compound	symmetry	case	functional	remark	result
the gas-phase ion-pair formation e⁻ + WHCl2 → WHCl⁺ + Cl⁻ + e⁻	-	-	r²SCAN-D4//ωB97X-D3(BJ)	not checked against measurements	0 K thermochemical threshold energy 9.16 eV
B in place of one Ta atom 0.6 Å below the N-terminated ε-TaN(10-11) surface	-	B relaxes off the site	r²SCAN+rVV10 on rescaled rev-vdW-DF2 geometries	the same calculation in rev-vdW-DF2 missed its lab check on pure metals	energy change on replacing one tantalum atom with boron drawn from gaseous BH3 less 3/2 H2, the removed atom going to solid tantalum 0.71 eV; segregation energy relative to the equivalent site 3.7 Å below the surface (negative if this site is favored) -3.11 eV
amorphous SiO2 surface model (OH coverage = 4.1 nm⁻²)	-	band of the rock of CH3 bonded to N (the 3rd highest in wavenumber of 3 such; 4 modes per cell) at the reacting site before the step O-H* + O-Hf(C5H5)(NMe2)2* → (O)2Hf(C5H5)(NMe2)* + HNMe2 (earlier: HfCp(NMe2)3 binds at O-H and loses NMe2 as HNMe2), cell area 1.5 nm²	DFT (PBEsol)	such values missed their lab check in r2SCAN+rVV10; one small patch, and a learned potential made the glass	intensity-weighted average harmonic wavenumber 1031 cm⁻¹
short-circuited SrRuO3/PbTiO3/SrRuO3 (001) capacitor with a tetragonal P4mm film and RuO2-terminated electrodes	-	17 cation planes thick, ending in PbO, cubic perovskite SrRuO3 strained to fit the film, abrupt single-domain model, with Ba in place of all the outermost cations at its top interface	r²SCAN+rVV10	not checked against measurements; carriers spilled into the film in r2SCAN+rVV10, so barriers and fields reflect a pinned band edge, not the interface; sensitive to spin; a band edge is near the Fermi level in r2SCAN+rVV10, so carriers may spill into the film	difference in average electron barrier height of the two interfaces (polarization up minus down) -0.43 eV
monoanion [SiF3(OH)2]⁻ in water solution	-	TBP geometry, singlet	ωB97M-V/SMD//B3LYP-D4 with no outer waters	-	WBI_min(Si–F) 0.48; largest Si–F Wiberg bond order 0.57; Wiberg bond order of the Si–hydroxide bond 0.70
polar orthorhombic (Pca21) ZrO2 with Ti on 12.5% of the cation sites	-	stress-free, one quasi-random Zr28Ti4O64 cell	HSE06 hybrid DFT	not checked against measurements	tr(ε∞)/3 4.79
OSFO2 + H⁺ + 2e⁻ channel in the electron ionization of gas-phase FSO3H	-	parent molecule: fluorosulfonic acid	B2GP-PLYP-D3(BJ)//ωB97X-D3(BJ)	not checked against measurements	0 K thermochemical threshold energy 18.21 eV
O vacancy at the 180° domain wall on (010) in polar orthorhombic (Pca2₁) ZrO2	-	Pbca-like wall, tetragonal distortion reversed, polar layers in registry, charge state +2, defect at (0.25, 0.75, 0.25) in the nonpolar parent cell, 3-fold coordinated O site, one defect per 54 Å² of wall area	r²SCAN on r²SCAN+rVV10 geometries	not checked against measurements; uncorrected for its images' field, which can attract the wall	binding energy between defect and domain wall, Eb > 0 for attraction -0.002 eV; magnitude of the defect energy difference between the two domains 0.001 eV
a 5-atom Ti cluster on Ti(0001)	-	unreacted with the surface	RPBE	the same calculation in r2SCAN+rVV10 missed its lab check; the slab's magnetism may be an artefact; its magnetic state differs between methods	energy of the heaped or upright form less the flat-lying form 1.31 eV
InGaZnO4 in the amorphous phase	-	Ga atom (bonded to 4 O; 3.76 Å from the defect) at an O vacancy holding one H (charge -1; as H on metal; the missing O was bonded to 1 In and 3 Zn; nearest metals Zn at 1.7 Å, Zn at 1.9 Å, Zn at 2.6 Å, In at 3.1 Å and Ga at 3.3 Å)	HSE06 on r²SCAN geometries	such values missed their lab check; a learned potential made the glass; metals trap two of the electrons, and in HSE06 such forms are almost never as stable as charge +1	gallium-71 quadrupolar coupling C_Q 16.5 MHz
gas-phase dissociative electron attachment e⁻ + Ti(vinyl)Cl3 → TiCl3⁻ + C2H3	-	-	PBE0-D3(BJ)//ωB97X-D3(BJ)	not checked against measurements	0 K thermochemical threshold energy 0.44 eV
Mo5Si3	I4/mcm	(100) surface, outer planes as cut: Mo2/Si2/Mo2/Mo2 at depths of 0.0/0.9/1.4/1.9 Å, axes: 9.7 × 9.7 × 4.9 Å	rev-vdW-DF2	not checked against measurements	surface energy per unit area (at mid-range chemical potentials) 3.17 J m-2; surface energy per unit area (Si-poor limit) 3.16 J m-2; surface energy per unit area (Si-rich limit) 3.19 J m-2